DFT results

- CrScK2S4 [P2/m, No. 10]: r2SCAN energy above hull 26 meV/atom, cohesive energy 4.25 eV/atom, density 2.90 g/cm³
- C8H9N3S [P2_1, No. 4]: r2SCAN+rVV10 energy above hull 202 meV/atom, cohesive energy 4.79 eV/atom, density 1.54 g/cm³